1. amorphous In-Ga-Zn oxide (In:Ga:Zn = 1:1:4), Zn atom (bonded to 5 O; 3.98 Å from the defect) at an O vacancy (charge +2; the missing O was bonded to 2 In and 2 Zn; nearest metals Zn at 2.2 Å, Zn at 2.2 Å, Ga at 2.7 Å, In at 2.8 Å and In at 2.9 Å): r²SCAN (remark: not checked against measurements; a learned potential made the glass; without the cell's charged background, about 0.2 eV higher per unit of positive charge; with the core hole its sign may differ) Zn 1s XPS binding energy shift (initial-state approximation) referenced to the mean of all Zn sites in the defect-free film -0.13 eV, initial-state contribution to the Zn 1s binding energy shift, referenced to the same atom with no defect present 0.44 eV
2. amorphous gallium zinc oxide with an atomic Ga:Zn ratio of 1:2, Zn atom (bonded to 4 O; 3.75 Å from the defect) at an O vacancy (charge 0; the missing O was bonded to 1 Ga and 3 Zn; nearest metals Zn at 1.4 Å, Zn at 1.8 Å, Zn at 1.8 Å, Ga at 3.2 Å and Zn at 3.2 Å): r²SCAN (remark: not checked against measurements; a learned potential made the glass; includes a lasting rearrangement of the glass; with the core hole its sign may differ) Zn 1s XPS binding energy shift (initial-state approximation) referenced to the mean of all Zn sites in the defect-free film -0.28 eV, initial-state contribution to the Zn 1s binding energy shift, referenced to the same atom with no defect present 0.26 eV
3. amorphous indium zinc oxide with an atomic In:Zn ratio of 1:5, Zn atom (bonded to 4 O; 3.72 Å from the defect) at an O vacancy (charge 0; the missing O was bonded to 2 In and 2 Zn; nearest metals In at 1.2 Å, Zn at 2.0 Å, In at 2.5 Å, Zn at 2.7 Å and Zn at 3.6 Å): r²SCAN (remark: not checked against measurements; a learned potential made the glass; with the core hole its sign may differ) Zn 1s XPS binding energy shift (initial-state approximation) referenced to the mean of all Zn sites in the defect-free film -0.19 eV, initial-state contribution to the Zn 1s binding energy shift, referenced to the same atom with no defect present -0.16 eV
4. amorphous indium zinc oxide with an atomic In:Zn ratio of 1:1, Zn atom (bonded to 4 O; 3.05 Å from the defect) at an O vacancy holding one H (charge +1; as H on metal; the missing O was bonded to 2 In and 2 Zn; nearest metals Zn at 1.9 Å, In at 2.1 Å, In at 2.2 Å, Zn at 2.3 Å and Zn at 3.0 Å): r²SCAN (remark: not checked against measurements; a learned potential made the glass; without the cell's charged background, about 0.2 eV higher per unit of positive charge; with the core hole its sign may differ) Zn 1s XPS binding energy shift (initial-state approximation) referenced to the mean of all Zn sites in the defect-free film 0.15 eV, initial-state contribution to the Zn 1s binding energy shift, referenced to the same atom with no defect present -0.09 eV
5. amorphous InGaZnO_x (In/Ga/Zn molar ratio 1/3/2), Zn atom (bonded to 3 O and 1 H; to 4 O without the defect; 1.80 Å from the defect) at an O vacancy holding two H (charge +2; as one H on metal and a hydroxyl; the missing O was bonded to 1 Ga and 3 Zn; nearest metals Zn at 1.8 Å, Zn at 1.9 Å, Ga at 2.2 Å, Zn at 2.9 Å and Ga at 3.3 Å): r²SCAN (remark: not checked against measurements; a learned potential made the glass; without the cell's charged background, about 0.2 eV higher per unit of positive charge; with the core hole its sign may differ) Zn 1s XPS binding energy shift (initial-state approximation) referenced to the mean of all Zn sites in the defect-free film 0.99 eV, initial-state contribution to the Zn 1s binding energy shift, referenced to the same atom with no defect present 0.33 eV
6. amorphous Ga-Zn oxide (Ga:Zn = 1:5), Zn atom (bonded to 3 O and 1 H; to 4 O without the defect; 1.93 Å from the defect) at an O vacancy holding one H (charge +1; as H on metal; the missing O was bonded to 1 Ga and 3 Zn; nearest metals Ga at 1.8 Å, Zn at 2.0 Å, Zn at 2.5 Å, Zn at 2.7 Å and Ga at 3.2 Å): r²SCAN (remark: not checked against measurements; a learned potential made the glass; without the cell's charged background, about 0.2 eV higher per unit of positive charge; with the core hole its sign may differ) Zn 1s XPS binding energy shift (initial-state approximation) referenced to the mean of all Zn sites in the defect-free film 0.96 eV, initial-state contribution to the Zn 1s binding energy shift, referenced to the same atom with no defect present 0.56 eV
7. amorphous In-Zn oxide (In:Zn = 1:2), Zn atom (bonded to 4 O; to 5 O without the defect; 2.11 Å from the defect) at an O vacancy with one H 2.5 Å away (charge -1; as H on metal; the missing O was bonded to 1 In and 3 Zn; the metals nearest to the vacant site are In at 1.6 Å, Zn at 1.8 Å, Zn at 1.8 Å, Zn at 2.1 Å and In at 3.4 Å): r²SCAN (remark: not checked against measurements; a learned potential made the glass; it may ionize in a larger cell; metals trap two of the electrons, and in HSE06 such forms are almost never as stable as charge +1; without the cell's charged background, about 0.2 eV higher per unit of positive charge; with the core hole its sign may differ) Zn 1s XPS binding energy shift (initial-state approximation) referenced to the mean of all Zn sites in the defect-free film 0.52 eV, initial-state contribution to the Zn 1s binding energy shift, referenced to the same atom with no defect present 0.36 eV
8. amorphous InGaZnO_x (In/Ga/Zn molar ratio 2/1/3), Zn atom (bonded to 4 O; 3.25 Å from the defect) at an O vacancy holding two H (charge 0; as two H on metals; the missing O was bonded to 2 In and 2 Zn; nearest metals In at 2.2 Å, In at 2.2 Å, Zn at 2.4 Å, Zn at 3.1 Å and Zn at 3.1 Å): r²SCAN (remark: not checked against measurements; a learned potential made the glass; with the core hole its sign may differ) Zn 1s XPS binding energy shift (initial-state approximation) referenced to the mean of all Zn sites in the defect-free film 0.14 eV, initial-state contribution to the Zn 1s binding energy shift, referenced to the same atom with no defect present -0.08 eV
9. amorphous gallium zinc oxide with an atomic Ga:Zn ratio of 2:1, Zn atom (bonded to 4 O; 3.79 Å from the defect) at an O vacancy (charge +2; the missing O was bonded to 2 Ga and 1 Zn; nearest metals Ga at 1.9 Å, Ga at 2.0 Å, Zn at 2.0 Å, Zn at 3.2 Å and Ga at 3.3 Å): r²SCAN (remark: not checked against measurements; a learned potential made the glass; includes a lasting rearrangement of the glass; without the cell's charged background, about 0.2 eV higher per unit of positive charge; with the core hole its sign may differ) Zn 1s XPS binding energy shift (initial-state approximation) referenced to the mean of all Zn sites in the defect-free film -0.15 eV, initial-state contribution to the Zn 1s binding energy shift, referenced to the same atom with no defect present 0.14 eV
10. amorphous gallium zinc oxide with an atomic Ga:Zn ratio of 1:1, Zn atom (bonded to 4 O; 3.02 Å from the defect) at interstitial H (charge -1; as H on metal; nearest metals Zn at 1.6 Å, Ga at 2.1 Å, Ga at 2.4 Å, Zn at 3.0 Å and Zn at 3.1 Å): r²SCAN (remark: not checked against measurements; a learned potential made the glass; usually not the lowest form at this charge; without the cell's charged background, about 0.2 eV higher per unit of positive charge; with the core hole its sign may differ) Zn 1s XPS binding energy shift (initial-state approximation) referenced to the mean of all Zn sites in the defect-free film -0.13 eV, initial-state contribution to the Zn 1s binding energy shift, referenced to the same atom with no defect present -0.19 eV
11. amorphous InGaZnO4, Zn atom (bonded to 4 O; 3.08 Å from the defect) at interstitial H (charge +1; as a hydroxyl; nearest metals In at 2.5 Å, Zn at 2.5 Å, Zn at 2.5 Å, Ga at 2.8 Å and Zn at 3.1 Å): r²SCAN (remark: not checked against measurements; a learned potential made the glass; without the cell's charged background, about 0.2 eV higher per unit of positive charge; with the core hole its sign may differ) Zn 1s XPS binding energy shift (initial-state approximation) referenced to the mean of all Zn sites in the defect-free film 0.15 eV, initial-state contribution to the Zn 1s binding energy shift, referenced to the same atom with no defect present 0.14 eV
12. amorphous InGaZnO_x (In/Ga/Zn molar ratio 5/1/3), Zn atom (bonded to 4 O; 3.85 Å from the defect) at interstitial H (charge -1; as a hydroxyl; nearest metals In at 2.3 Å, Zn at 2.5 Å, In at 2.5 Å, In at 2.7 Å and Zn at 3.0 Å): r²SCAN (remark: not checked against measurements; a learned potential made the glass; metals trap two of the electrons, and in HSE06 such forms are almost never as stable as charge +1; includes a lasting rearrangement of the glass; without the cell's charged background, about 0.2 eV higher per unit of positive charge; with the core hole its sign may differ) Zn 1s XPS binding energy shift (initial-state approximation) referenced to the mean of all Zn sites in the defect-free film 0.22 eV, initial-state contribution to the Zn 1s binding energy shift, referenced to the same atom with no defect present 0.18 eV
13. amorphous InGaZnO_x (In/Ga/Zn molar ratio 1/3/6), Zn atom (bonded to 4 O; 3.75 Å from the defect) at an O vacancy (charge 0; the missing O was bonded to 2 Ga and 2 Zn; nearest metals Ga at 1.5 Å, Zn at 1.6 Å, Zn at 2.3 Å, Ga at 2.7 Å and Ga at 3.5 Å): r²SCAN (remark: not checked against measurements; a learned potential made the glass; with the core hole its sign may differ) Zn 1s XPS binding energy shift (initial-state approximation) referenced to the mean of all Zn sites in the defect-free film -0.27 eV, initial-state contribution to the Zn 1s binding energy shift, referenced to the same atom with no defect present 0.00 eV